{"compound": "Cs2AuBi", "space_group": "Cmcm", "system": "neutral Cs vacancy, 32-atom cell, from the pure elements", "method": "HSE06 hybrid DFT", "remark": "doubtful: it includes the strain energy of another functional's geometry", "defect formation energy [eV]": 1.39}
{"compound": "CLiO2", "space_group": "P2_1/c", "system": "neutral O vacancy (VO) (site 2 of 2), 32-atom cell, from the pure elements", "method": "optB86b-vdW", "remark": "doubtful: it includes the strain energy of another functional's geometry", "defect formation energy [eV]": 5.32}
{"compound": "PdPtRuTa", "space_group": "Pmmm", "system": "neutral antisite Pt on the Ta sublattice (PtTa), 32-atom cell, from the pure elements", "method": "HSE06 hybrid DFT", "remark": "doubtful: it includes the strain energy of another functional's geometry", "defect formation energy [eV]": 3.31}
{"compound": "lutetium sesquitelluride", "space_group": "Fddd", "system": "neutral Lu vacancy (VLu) (site 1 of 2), 40-atom cell, Te-rich", "method": "r2SCAN meta-GGA", "remark": "doubtful", "defect formation energy [eV]": 2.31}
{"compound": "As2MgPd7Te2", "space_group": "I4/mmm", "system": "neutral antisite As on the Pd sublattice (AsPd) (12-fold site), 24-atom cell, from the pure elements", "method": "TM", "remark": "doubtful: it includes the strain energy of another functional's geometry", "defect formation energy [eV]": 0.20}
{"compound": "ordered GeS0.375Te0.625", "space_group": "Cm", "system": "neutral Li interstitial defect (Li_{i}), 32-atom cell, from the pure elements", "method": "PET-OMAD-S (machine-learned potential)", "defect formation energy [eV]": -0.81}
{"compound": "Ga8Te3Se5", "space_group": "Pm", "system": "neutral Se-on-Te antisite (site 2 of 3), 32-atom cell, from the pure elements", "method": "r2SCAN+D3(BJ)", "defect formation energy [eV]": -0.67}
{"compound": "RuV3", "space_group": "Fm-3m", "system": "neutral vanadium vacancy (Vac_{V}) (next to 4 Ru and 4 V), 32-atom cell, Ru-rich", "method": "r2SCAN+SOC", "defect formation energy [eV]": 3.16}